Calculated properties

C₆H₁₈Cl₄P₂Si [P2₁/c, No. 14], at 2 GPa
functional: r2SCAN+rVV10
remark: doubtful
electron effective mass: 2.45 m_0

SrMoWS₆ [C2/c, No. 15]
functional: PBEsol
electron effective mass: 0.42 m_0

K₂Cu₃Br₅ [C2/m, No. 12]
functional: r2SCAN
electron effective mass: 0.32 m_0

Pb₂Zn₂SSe₃ [R3m, No. 160]
functional: LDA+U
electron effective mass: 0.68 m_0

fcc Ar [Fm-3m, No. 225], at 1.5 GPa
functional: vdW-DF3-opt1
electron effective mass: 0.49 m_0
observed: Ar (solid, Fm-3m) at ambient pressure: electron mass 0.45 m_e (from Wannier series of CH3I impurity, impurity exciton spectra)

C₁₇H₁₃F₃O₅S [P-1, No. 2]
functional: TASK
remark: doubtful
electron effective mass: 6.59 m_0

Ga₂Al₄P₅As [P3m1, No. 156]
functional: r2SCAN+D3(BJ)
electron effective mass: 0.34 m_0

C₄O₆ [P2₁/c, No. 14]
functional: rVV10
electron effective mass: 0.74 m_0

Bi2Te3 [C2]
functional: r2SCAN+D3(BJ)
electron effective mass: 0.12 m_0
observed: Bi2Te3 (tetradymite, R-3m): electron mass 0.58 m_e (density-of-states)

Mg₂Zn₃SSe₄ [R3m, No. 160], -1.5% biaxial strain in the (10-10) plane
functional: r2SCAN
electron effective mass: 0.18 m_0

C₃H₉ClSi [P2₁/m, No. 11], at 2 GPa
functional: HSE06+D3
remark: doubtful
electron effective mass: 0.58 m_0

RuAsSe [P2₁, No. 4]
functional: r2SCAN
remark: doubtful
electron effective mass: 0.73 m_0

C6FCl2N3O6 [C2], at 1.5 GPa
functional: r2SCAN+D3(BJ)
electron effective mass: 3.18 m_0

C₆H₁₄N₈NiO₂ [P2₁/c, No. 14], at 2 GPa
functional: r2SCAN+rVV10
remark: doubtful
electron effective mass: 1.53 m_0

Sr₃PbO₄ [Pm-3m, No. 221]
functional: r2SCAN
electron effective mass: 0.35 m_0

BaSrTl₄O₄ [P2/m, No. 10]
functional: r2SCAN+rVV10
electron effective mass: 0.31 m_0

CdAl4Sb4Se [R3m]
functional: r2SCAN
electron effective mass: 0.15 m_0

SrO [Pm-3m]
functional: HSE06
electron effective mass: 0.50 m_0
observed: SrO (Fm-3m): electron mass 0.77 m_e (polaron, Hall mobility)

Ca₂Ge₄Se₃S₃ [P2/m, No. 10], on the lattice of Ca2Sn4Se3S3
functional: r2SCAN
electron effective mass: 0.24 m_0

CaB2Te4 [I4/m]
functional: MN15-L
electron effective mass: 0.50 m_0

C4Br4S3 [P-1], at 1 GPa
functional: GLLB-SC
remark: doubtful
electron effective mass: 1.59 m_0

Ga₅Al₃Se₅S₃ [P3m1, No. 156]
functional: GLLB-SC
remark: doubtful
electron effective mass: 0.69 m_0

Hg3HfSe2Br6 [P21/c], +2.25% shear strain between [100] and [010]
functional: r2SCAN
electron effective mass: 0.48 m_0

3R-MoSe₂, +2% uniaxial strain along [0001], other dimensions held
functional: LAK
electron effective mass: 0.60 m_0
observed: MoSe2 (P63/mmc): electron mass 0.8 m_e (monolayer)